DFT results

formula; space group; case; method; γ_surf [J m⁻²]
orthorhombic YB2C2; No. 55; (011) facet; DFT-r2SCAN; 2.17